Computed values

Within r2SCAN+rVV10, Mg2CdS3 [Fdd2] is found to have a formation energy of -1.36 eV/atom.